Simulation summary

Rb$_5$AgC$_2$O$_6$F$_2$ (space group Pm) | LDA (remark: doubtful) | hole effective mass m$_h$* harmonically averaged over directions 6.022 m_e
CdMg$_3$Se$_3$Te (space group R3m) | PBEsol+U | hole effective mass m$_h$* harmonically averaged over directions 0.398 m_e
MgCu$_2$Se$_2$ (space group R$\bar{3}$m) | TASK | hole effective mass m$_h$* harmonically averaged over directions 0.630 m_e
ZnCd$_3$SeTe$_3$ (space group Pmm2) | LDA | hole effective mass m$_h$* harmonically averaged over directions 0.135 m_e | modulus of rigidity (Hill average) 17.26 GPa | Young's modulus (Voigt–Reuss–Hill average) 46.45 GPa | Voigt-Reuss-Hill Poisson ratio ν$_{VRH}$ 0.345 | longitudinal acoustic velocity (polycrystalline average) 3.516 km s⁻¹